Relaxed structures from a DFT study of Se on P's site next to a vacancy of In in InP (F-43m)

They can include metastable forms and reference structures, such as a clean host or a free molecule. Learned potentials proposed many of the starting structures, and made any amorphous part.

A periodic cell (In127P127Se, net moment 2 μB), relaxed in r2SCAN:
255
Lattice="-11.8135 11.8135 11.8135 11.8135 -11.8135 11.8135 11.8135 11.8135 -11.8135" pbc="T T T"
In 11.81 11.812 -11.81
In 11.808 8.86 -8.861
In 8.859 11.813 -8.86
P 7.381 7.384 -7.383
P 13.286 7.383 -7.385
P 10.337 10.34 -7.381
P 7.389 13.293 -7.38
In 8.86 8.86 -5.907
In 14.764 8.86 -5.907
In 5.908 11.814 -5.907
P 13.284 4.432 -4.433
P 4.43 7.385 -4.43
P 10.335 7.382 -4.431
P 7.386 10.34 -4.429
P 4.429 13.29 -4.43
In 11.812 2.953 -2.953
In 17.72 2.956 -2.95
In 2.952 5.908 -2.954
In 8.859 5.905 -2.954
In 14.766 5.907 -2.954
In 5.907 8.862 -2.954
In 11.813 8.86 -2.955
In 8.865 11.817 -2.95
In 5.907 14.768 -2.955
P 1.474 1.474 -1.475
P 13.29 1.475 -1.476
P 19.194 1.475 -1.474
P 4.43 4.426 -1.478
P 10.335 4.429 -1.475
P 16.243 4.431 -1.472
P 7.382 7.382 -1.478
P 13.29 7.383 -1.477
P 4.427 10.337 -1.478
P 10.337 10.335 -1.476
P 7.381 13.29 -1.477
P 4.429 16.245 -1.478
P 1.475 19.198 -1.473
In 5.908 -0.002 0.002
In 8.86 2.949 0.001
In 2.951 2.952 0.001
In 14.765 2.953 0.002
In -0.001 5.906 0.001
In 5.906 5.904 -0.002
In 11.814 5.906 0
In 2.949 8.862 -0.003
In 8.861 8.859 -0.003
In 5.904 11.814 -0.004
In 2.95 14.77 -0.003
In 8.858 14.764 0.003
P 1.475 -1.471 1.485
P 19.194 -1.479 1.477
P -1.475 1.48 1.483
P 4.43 1.478 1.48
P 10.339 1.47 1.474
P 16.244 1.474 1.476
P 1.476 4.43 1.478
P 7.381 4.427 1.478
P 13.287 4.429 1.479
P -1.476 7.385 1.479
P 4.427 7.382 1.473
P 10.336 7.383 1.477
P 1.472 10.338 1.476
P 7.385 10.339 1.471
P 13.29 10.333 1.479
P 4.429 13.294 1.473
P 10.334 13.287 1.48
P 1.473 16.244 1.476
In 14.768 -0.013 2.945
In 5.908 8.862 2.938
In 2.948 11.822 2.945
In 5.908 -2.953 2.953
In 2.954 0.009 2.966
In 8.859 0 2.955
In 0.004 2.956 2.965
In 5.902 2.956 2.961
In 11.809 2.95 2.955
In 17.722 2.951 2.955
In -2.941 5.909 2.968
In 2.954 5.907 2.954
In 8.862 5.903 2.95
In 14.766 5.906 2.954
In 0.001 8.858 2.958
In 11.816 8.858 2.954
In 8.86 11.814 2.953
In -0.008 14.768 2.951
In 5.904 14.771 2.953
In 2.95 17.721 2.952
P 13.29 -4.43 4.431
P 4.431 -1.476 4.432
P 10.337 -1.479 4.427
P 16.245 -1.478 4.43
P 7.38 1.477 4.432
P 13.289 1.469 4.424
P 4.421 4.433 4.441
P 10.33 4.426 4.435
P 16.243 4.428 4.43
P -4.431 7.385 4.431
P 1.481 7.38 4.438
P 7.389 7.397 4.422
P 13.29 7.381 4.432
P -1.478 10.337 4.43
P 10.34 10.338 4.429
P 4.445 10.351 4.416
P 1.472 13.291 4.429
P 7.385 13.296 4.428
P -1.492 16.246 4.418
P 4.427 16.245 4.43
P 1.484 1.495 4.45
P -1.453 4.439 4.454
In 5.907 -5.906 5.905
In 11.813 -5.905 5.907
In 8.86 -2.953 5.907
In 14.764 -2.953 5.907
In 0.002 0.006 5.911
In 5.902 0.004 5.914
In 11.808 0.001 5.907
In 14.765 2.949 5.904
In -2.944 2.957 5.913
In 8.843 2.959 5.918
In -5.906 5.906 5.908
In 5.935 5.899 5.881
In 11.812 5.904 5.907
In -2.952 8.859 5.908
In 2.95 8.897 5.87
In 8.871 8.861 5.906
In 0.001 11.809 5.909
In 5.908 11.829 5.905
In -2.956 14.765 5.903
In 2.949 14.77 5.905
In -0.009 17.72 5.899
In 2.948 2.984 5.963
In 0.043 5.902 5.963
P 7.382 -7.382 7.385
P 13.29 -7.383 7.384
P 4.43 -4.43 7.382
P 10.335 -4.429 7.385
P 1.476 -1.477 7.384
P 7.381 -1.477 7.383
P 13.286 -1.475 7.384
P -1.467 1.484 7.391
P 4.433 1.477 7.393
P 10.329 1.481 7.384
P -4.428 4.431 7.384
P 7.36 4.43 7.401
P 13.289 4.427 7.383
P -7.384 7.385 7.382
P -1.478 7.383 7.385
P 10.337 7.381 7.386
P -4.431 10.336 7.382
P 1.481 10.329 7.387
P 7.389 10.345 7.37
P 13.29 10.335 7.386
P -7.384 13.289 7.384
P -1.476 13.288 7.382
P 4.427 13.294 7.385
P -4.431 16.241 7.383
P 1.516 4.46 7.463
Se 4.324 7.291 7.476
In 11.814 -8.86 8.861
In 8.859 -5.906 8.862
In 5.903 -2.951 8.863
In 11.804 -2.946 8.861
In 2.946 0.008 8.865
In 8.835 0.02 8.861
In 14.763 0.002 8.86
In 0.026 2.966 8.874
In 5.809 3.026 8.904
In 11.807 2.955 8.862
In -2.946 5.9 8.867
In 8.851 5.909 8.858
In 14.765 5.908 8.859
In 0.043 8.804 8.865
In -5.906 8.859 8.862
In 5.935 8.886 8.868
In 11.812 8.86 8.863
In -8.861 11.813 8.862
In -2.941 11.799 8.858
In 2.954 11.814 8.86
In 8.862 11.817 8.864
In -5.903 14.761 8.86
P 4.251 4.548 10.219
P 10.335 -7.384 10.338
P 7.383 -4.43 10.339
P 13.284 -4.427 10.335
P 4.428 -1.474 10.337
P 10.322 -1.465 10.334
P 7.347 1.508 10.324
P 13.286 1.477 10.337
P -1.48 4.421 10.346
P 10.328 4.431 10.336
P 1.516 7.305 10.307
P -4.428 7.383 10.336
P 7.36 7.366 10.337
P -7.384 10.337 10.339
P -1.453 10.313 10.328
P 4.421 10.326 10.334
P 10.33 10.332 10.341
P -4.422 13.28 10.336
P 1.476 1.472 10.354
In 5.809 5.863 11.741
In 8.86 -8.861 11.818
In 5.91 -5.906 11.82
In 2.955 -2.952 11.813
In 8.857 -2.95 11.815
In 0.001 -0.001 11.817
In 5.901 0.013 11.811
In 11.805 0.003 11.813
In 2.982 3 11.767
In 8.838 2.958 11.809
In -5.907 5.909 11.813
In 0.026 5.893 11.801
In 11.807 5.905 11.812
In 2.948 8.804 11.784
In 8.843 8.849 11.808
In -8.862 8.863 11.818
In -2.944 8.855 11.811
In 0.004 11.802 11.811
In 5.902 11.806 11.811
P 7.392 -7.382 13.3
P 4.429 -4.431 13.292
P 7.379 -1.471 13.287
P 4.42 1.489 13.278
P 10.326 1.482 13.285
P -4.432 4.431 13.291
P 1.476 4.413 13.296
P 7.347 4.443 13.259
P -7.385 7.384 13.291
P -1.467 7.376 13.283
P 4.433 7.375 13.29
P 10.329 7.383 13.287
P -4.425 10.333 13.288
P 1.484 10.317 13.272
In 8.835 5.906 14.747
In 5.905 -2.951 14.766
In 2.952 0.009 14.758
In 8.857 0.002 14.765
In 0.001 2.95 14.768
In 5.901 2.956 14.754
In -2.948 5.904 14.763
In 2.946 5.903 14.76
In 0.002 8.856 14.761
In 5.902 8.853 14.763
P 4.428 -1.473 16.24
P 1.477 1.475 16.247
P 7.379 1.48 16.239
P -1.476 4.429 16.246
P 4.428 4.43 16.241
P -4.427 7.383 16.241
In 2.953 -2.951 17.718
In 0.002 0 17.722
In 5.905 0.001 17.718
In -2.953 2.957 17.722
In 2.955 2.954 17.719
In 5.904 5.904 17.719
P -1.477 1.477 19.197
